Computed values

Q: What does r2SCAN ΔSCF on r2SCAN+rVV10 geometries give for a Si atom (in a molecule with no bond to the surface; bonded to N and 3 C) of intact adsorbed trimethyl(pyrrolidino)silane on α-cristobalite SiO2(101) with 4.9 single silanols per nm² (coverage 0.61 per nm²) (remark: its lab check passed, but had no case like this)?
A: The Si 2p3/2 core-level binding energy (CLBE, from the surface's pre-adsorption vacuum level, aligned to one measured peak) is 106.05 eV, the binding energy offset of the silicon 2p3/2 photoemission peak from the substrate's own peak is -2.60 eV, the Si 2p3/2 core-level shift excluding final-state screening, relative to the same line of the substrate is -2.10 eV and the Si 2p3/2 core-level shift from the substrate line (final-state part only) is -0.50 eV.

Task: estimate the r2SCAN ΔSCF on r2SCAN+rVV10 geometries result for a Si atom (in SiH3; bonded to 3 H, and to Cl of the surface) of reacted Si2H6 (split into ClH3Si (with Cl from the slab, with no bond to the surface) and SiH3 (on Si)) on Cl-covered Si(100)-p(2×1) with all dimers doubly occupied (one Cl per dimer Si) (coverage 0.85 per nm²) (remark: its lab check passed, but had no case like this; other products may be lower).
Answer: Si 2p3/2 core-level binding energy (CLBE, from the surface's pre-adsorption vacuum level, aligned to one measured peak) 106.79 eV, binding energy offset of the silicon 2p3/2 photoemission peak from the substrate's own peak 1.86 eV, Si 2p3/2 core-level shift excluding final-state screening, relative to the same line of the substrate -0.25 eV and Si 2p3/2 core-level shift from the substrate line (final-state part only) 2.11 eV

Q: What does RPBE ΔSCF on r2SCAN+rVV10 geometries give for a surface Si atom (bonded to 3 Si and 4 Ti, and to N of the adsorbate; level with the adsorbate-free surface's top heavy atom) beside intact adsorbed benzotriazole on bare C54-phase TiSi₂(001) (coverage 0.64 per nm²) (remark: its lab check passed, but had no case like this; the thin slab distorts; the surface is metastable, as it has a lower form)?
A: The BE(Si 2p3/2) relative to the Fermi edge with single-line experimental calibration is 99.63 eV and the binding energy offset of the silicon 2p3/2 photoemission peak from the substrate's own peak is 0.55 eV.

Q: What does r2SCAN ΔSCF on r2SCAN+rVV10 geometries give for a Si atom (in Cl2HSi; bonded to H and 2 Cl, and to Si of the surface) of reacted SiHCl3 (split into Cl2HSi (on Ni and Si) and Cl (on Si)) on bare NiSi(010), in the setting Pnma, whose b is the shortest axis (coverage 0.89 per nm²) (remark: its lab check passed, but had no case like this; the thin slab distorts; the surface is metastable, as it has a lower form; other products may be lower)?
A: The BE(Si 2p3/2) relative to the Fermi edge with single-line experimental calibration is 101.42 eV, the binding energy offset of the silicon 2p3/2 photoemission peak from the substrate's own peak is 1.85 eV, the Si 2p3/2 core-level shift excluding final-state screening, relative to the same line of the substrate is 0.90 eV and the Si 2p3/2 core-level shift from the substrate line (final-state part only) is 0.95 eV.